Q: What does r2SCAN+rVV10 give for an O atom (bonded to O, and to 2 Ru of the surface) of intact adsorbed O3 on O(2×2)/Ru(0001) surface with hcp-site O at 1/4 ML coverage (coverage 0.99 per nm²) (remark: at best metastable, as a reacted form is lower)?
A: The bond length O-O is 1.47 Å, the bond length O-Ru (to the surface) is 2.09 Å and the height above the adsorbate-free surface's top heavy atom is 0.6 Å.